Simulation summary

At the r2SCAN level, an O atom (bonded to 2 Ga and 2 Zn; 2.72 Å from the defect) at an O vacancy holding one H (charge -1; as H on metal; the missing O was bonded to 2 In, 1 Ga and 1 Zn; nearest metals Zn at 1.7 Å, Ga at 1.7 Å, In at 2.0 Å, In at 2.3 Å and Zn at 3.2 Å) in InGaZnO4 quenched into the amorphous state at 3 K ps⁻¹ (remark: not checked against measurements; a learned potential made the glass; it may ionize in a larger cell; metals trap two of the electrons, and in HSE06 such forms are almost never as stable as charge +1; without the cell's charged background, about 0.2 eV higher per unit of positive charge; with the core hole its sign may differ) shows an initial-state O 1s core-level shift (CLS) from the mean O binding energy in the defect-free film of 0.35 eV and an initial-state contribution to the O 1s binding energy shift, referenced to the same atom with no defect present of -0.07 eV.